Computed values

Formula  Symmetry  Functional  Result
monoclinic Cs3Ba2UTe6  C2/m, No. 12  r²SCAN+rVV10  occupied U 5f band centre relative to the VBM -0.50 eV; Te 5s orbital occupancy per atom 1.8; occupied Te 5s band centre relative to the VBM -9.54 eV; Te 5p orbital occupancy per atom 4.9; occupied Te 5p band centre relative to the VBM -1.01 eV
orthorhombic YCuMnTe3  Cmcm, No. 63  r²SCAN+rVV10  occupied Te 5s band centre relative to the VBM -11.32 eV; Te 5p orbital occupancy per atom 4.6; occupied Te 5p band centre relative to the VBM -2.81 eV
trigonal RbTlRuBr6  P312, No. 149  r²SCAN+rVV10  occupied Ru 4d band centre relative to the VBM -1.70 eV; Br 4p orbital occupancy per atom 5.3; occupied Br 4p band centre relative to the VBM -2.85 eV
monoclinic CsScP2Se4S3  C2, No. 5  r²SCAN+rVV10  occupied Se 4p band centre relative to the VBM -1.82 eV; S 3p orbital occupancy per atom 4.6; occupied S 3p band centre relative to the VBM -2.61 eV
monoclinic La2HgS4  C2/m, No. 12  r²SCAN+rVV10  occupied S 3p band centre relative to the VBM -1.53 eV
K2AgPuCl8  P-1  r²SCAN+U  occupied Pu 5f band centre relative to the VBM -2.15 eV; Cl 3p orbital occupancy per atom 5.4; occupied Cl 3p band centre relative to the VBM -1.84 eV
orthorhombic Ba3Al2As4  Pnma, No. 62  r²SCAN+rVV10  occupied As 4p band centre relative to the VBM -1.76 eV
tetragonal silver thioarsenate  I-42m, No. 121  DFT-r2SCAN  occupied S 3p band centre relative to the VBM -3.17 eV
Ag5BiSe4  Immm  DFT-r2SCAN  occupied Se 4p band centre relative to the VBM -3.25 eV
monoclinic K3Al2As3  P21/m, No. 11  r²SCAN+rVV10  occupied As 4p band centre relative to the VBM -1.81 eV
monoclinic Na3ScSb2Te6  C2/m, No. 12  r²SCAN+rVV10  occupied Te 5s band centre relative to the VBM -10.81 eV; Te 5p orbital occupancy per atom 4.7; occupied Te 5p band centre relative to the VBM -2.23 eV
triclinic NaNpH2Cl8  P-1, No. 2  r²SCAN+rVV10  occupied Cl 3p band centre relative to the VBM -2.10 eV
trigonal KTlReBr6  P-31c, No. 163  r²SCAN+rVV10  occupied Re 5d band centre relative to the VBM -2.75 eV; Br 4p orbital occupancy per atom 5.4; occupied Br 4p band centre relative to the VBM -2.17 eV
orthorhombic CsTlPdBr4  Pmmm, No. 47  r²SCAN+rVV10  occupied Pd 4d band centre relative to the VBM -1.55 eV; Br 4p orbital occupancy per atom 5.4; occupied Br 4p band centre relative to the VBM -1.95 eV
RbIn2CrBr6  P21/c  r²SCAN+U+rVV10  occupied Cr 3d band centre relative to the VBM -3.02 eV; Br 4p orbital occupancy per atom 5.4; occupied Br 4p band centre relative to the VBM -2.59 eV
monoclinic CsK2PuBr6  P21/c, No. 14  r²SCAN+U  occupied Pu 5f band centre relative to the VBM -0.57 eV; Br 4p orbital occupancy per atom 5.5; occupied Br 4p band centre relative to the VBM -1.91 eV
trigonal KTlReCl6  P-31c, No. 163  r²SCAN+rVV10  occupied Re 5d band centre relative to the VBM -2.98 eV; Cl 3p orbital occupancy per atom 5.4; occupied Cl 3p band centre relative to the VBM -2.75 eV
monoclinic UVI6  C2/m, No. 12  r²SCAN+U+rVV10  occupied I 5p band centre relative to the VBM -2.13 eV
Ge5Te4Se  I4/mmm  r²SCAN+rVV10  occupied Te 5p band centre relative to the VBM -3.45 eV; Se 4p orbital occupancy per atom 4.4; occupied Se 4p band centre relative to the VBM -3.51 eV
LaCuSnSe2S  Cmcm  DFT-r2SCAN  occupied Sn 5s band centre relative to the VBM -5.89 eV; Sn 5p orbital occupancy per atom 1.5; Se 4p orbital occupancy per atom 4.6; occupied Se 4p band centre relative to the VBM -2.62 eV; S 3p orbital occupancy per atom 4.8; occupied S 3p band centre relative to the VBM -2.98 eV
rhombohedral InH3Br6  R-3, No. 148  r²SCAN+rVV10  occupied Br 4p band centre relative to the VBM -1.34 eV
KLiIn2I8  P-3  r²SCAN+rVV10  occupied I 5p band centre relative to the VBM -1.29 eV
trigonal WMoSeS3  P3m1, No. 156  r²SCAN+rVV10  occupied S 3p band centre relative to the VBM -4.19 eV
monoclinic Ba2NpSnS6  P21/c, No. 14  r²SCAN+rVV10  occupied Sn 5s band centre relative to the VBM -8.35 eV; Sn 5p orbital occupancy per atom 2.0; S 3p orbital occupancy per atom 4.8; occupied S 3p band centre relative to the VBM -1.99 eV
MnSn4Se5  I4  r²SCAN+rVV10  occupied Se 4p band centre relative to the VBM -3.35 eV
monoclinic BaPb2GeCl8  P2/m, No. 10  r²SCAN+rVV10  occupied Ge 4s band centre relative to the VBM -5.55 eV; Ge 4p orbital occupancy per atom 1.4; Cl 3p orbital occupancy per atom 5.5; occupied Cl 3p band centre relative to the VBM -1.66 eV
triclinic HgIn2Te3Se  P1, No. 1  r²SCAN+rVV10  occupied Te 5s band centre relative to the VBM -10.78 eV; Te 5p orbital occupancy per atom 4.4; occupied Te 5p band centre relative to the VBM -2.17 eV; Se 4p orbital occupancy per atom 4.6; occupied Se 4p band centre relative to the VBM -2.51 eV
triclinic RbPH2Cl8  P-1, No. 2  r²SCAN+rVV10  occupied Cl 3p band centre relative to the VBM -1.92 eV
orthorhombic Ba3GaBi3  Cmce, No. 64  r²SCAN+rVV10  occupied Bi 6s band centre relative to the VBM -10.20 eV; Bi 6p orbital occupancy per atom 4.4; occupied Bi 6p band centre relative to the VBM -1.46 eV
orthorhombic CuSnAsS4  Imma, No. 74  DFT-r2SCAN  occupied As 4s band centre relative to the VBM -9.97 eV; As 4p orbital occupancy per atom 2.5; S 3p orbital occupancy per atom 4.6; occupied S 3p band centre relative to the VBM -3.48 eV
monoclinic Li3CrPu2S6  C2/m, No. 12  DFT-r2SCAN  occupied S 3p band centre relative to the VBM -3.14 eV
Na2SnHBr5  Cmc21  r²SCAN+rVV10  occupied Br 4p band centre relative to the VBM -2.45 eV